[DFT (r2SCAN)] Sc2MgIr4Al (P4/mmm): formation energy = -0.94 eV per atom
[r2SCAN+rVV10] LiBa₂AuBi₂ (P6̄m2, #187): formation energy = -0.97 eV per atom
[DFT (r2SCAN)] CaNbRu (P4/nmm, #129): formation energy = -0.10 eV per atom
[r2SCAN+rVV10] Rb₄IBr₂Cl (Imma, #74): formation energy = -1.97 eV per atom
[r2SCAN+rVV10] In2TeSe (P4mm): formation energy = -0.45 eV per atom
[DFT (r2SCAN)] Co₂Zn₂Ge (P3̄m1, #164): formation energy = 0.04 eV per atom
[DFT (r2SCAN)] BaAg₄Ge₂ (Cmmm, #65): formation energy = -0.22 eV per atom
[DFT (r2SCAN)] AgZn₆Ga₁₂ (R3̄, #148): formation energy = 0.07 eV per atom